1. KHBPO5 [Cc]: hybrid DFT (HSE06) calculated smallest direct gap 7.46 eV
2. Cu1 F6 Rb2 Sc1 [I4/mmm], without spin polarization: r²SCAN+U calculated smallest direct gap 2.01 eV